Computed values

Crystal	Space group	System	Theory	Remark	Result
tetragonal ZrSiO₄	I4₁/amd	vacancy on the Si sublattice, net spin 1 μB at charge -1 and 0 μB at charge -2, in a metastable form at charge -2	hybrid DFT (HSE06)	one charge is never the lowest (negative U)	mass-weighted displacement ΔQ between the charge states (-1/-2) 6.16 amu^½ Å; largest displacement of an atom between the charge states (-1/-2) 0.73 Å
rutile TiO₂	P4₂/mnm	vacancy on the O sublattice, net spin 1 μB at charge +1 and 2 μB at charge 0	HISS	depends on the cell's size	mass-weighted displacement ΔQ between the charge states (+1/0) 1.40 amu^½ Å; largest displacement of an atom between the charge states (+1/0) 0.12 Å
β-Si₃N₄	-	C substituting for Si, net spin 1 μB at charge -1 and 0 μB at charge -2	DFT (r2SCAN)	one charge is never the lowest (negative U)	mass-weighted displacement ΔQ between the charge states (-1/-2) 2.36 amu^½ Å; largest displacement of an atom between the charge states (-1/-2) 0.43 Å
HfZrO4	Pc	Mg on Hf's site next to a vacancy of O, on the O site with 2 Hf + 2 Zr neighbours at a mean 2.19 Å, net spin 1 μB at charge -1 and 0 μB at charge -2, in a metastable form at charge -1	HISS	-	mass-weighted displacement ΔQ between the charge states (-1/-2) 2.43 amu^½ Å; largest displacement of an atom between the charge states (-1/-2) 0.11 Å
substitutional O on the N site near the interface of Al₂O₃ on GaN(0001)	-	1.1 Å into the GaN from interface 2, the N face, (000-1), of GaN against Al2O3, at a site bonded to 1 Al + 3 Ga	hybrid DFT (HSE06)	one site in one model; one charge is only metastable; this method missed its lab check; includes rebonding	mass-weighted displacement ΔQ between the charge states (+1/-1) 6.3 amu^½ Å
4H-SiC	P6₃mc	C interstitial next to Sc substituting for Si, on the quasi-cubic site of Si, net spin 0 μB at charge +3 and 1 μB at charge +2	HISS	the same atoms are lower as another defect; one charge is never the lowest (negative U); an unsure charge correction	mass-weighted displacement ΔQ between the charge states (+3/+2) 1.01 amu^½ Å; largest displacement of an atom between the charge states (+3/+2) 0.09 Å
monoclinic HfO2	P21/c	N on O's site next to N on O's site, on the O site with 3 Hf neighbours at a mean 2.08 Å and the O site with 3 Hf neighbours at a mean 2.08 Å, net spin 1 μB at charge +1 and 0 μB at charge 0	hybrid DFT (HSE06)	it has rearranged away from the named sites; one charge is never the lowest (negative U)	mass-weighted displacement ΔQ between the charge states (+1/0) 4.72 amu^½ Å; largest displacement of an atom between the charge states (+1/0) 0.43 Å
substitutional N on an O site near the amorphous HfO₂/amorphous InGaZn₄O₇ interface	-	5.5 Å into the amorphous HfO2 from interface 2, at a site bonded to 4 Hf	hybrid DFT (HSE06)	one site in one model; one charge is only metastable; includes a wider rearrangement of the stack; not converged with the cell's size; this method missed its lab check; includes rebonding	mass-weighted displacement ΔQ between the charge states (+1/0) 29.7 amu^½ Å